Calculations on orthorhombic LaLuSe3 (Pnma) with r²SCAN+rVV10 yield a density ρ of 7.04 g cm⁻³, an energy relative to competing phases of 30 meV atom⁻¹ and an atomization energy per atom of 5.60 eV/atom.
Calculations on trigonal Cs2NiI6 (P-3m1) with r²SCAN+rVV10 yield a density ρ of 5.08 g cm⁻³, an energy relative to competing phases of 113 meV atom⁻¹ and an atomization energy per atom of 2.51 eV/atom.